Simulation summary

Zn₃Ni₂Hf (213̄0) surface [P6/mmm], ISPIN = 1 by DFT-r2SCAN → surface energy 1.74 J/m2
Ti₁₂Zn₅LiO₃₀ (101) surface [Amm2] by DFT-r2SCAN → surface energy 0.93 J/m2
W₃TaC₄ (213̄0) surface [P6̄m2] by DFT-r2SCAN → surface energy 3.65 J/m2
Ta₂O₅ (110) surface [I4/mmm] by DFT-r2SCAN → surface energy 0.55 J/m2